compound, symmetry, theory, plasma frequency [eV], rms Fermi velocity [×10⁵ m/s], resistivity times mean free path [×10⁻¹⁶ Ω m²], lowest plasma frequency [eV], highest plasma frequency [eV], resistivity times mean free path along best axis [×10⁻¹⁶ Ω m²]
FeGaMn, I4mm, r²SCAN, 5.92, 4.20, 10.2, 5.90, 5.93, 9.46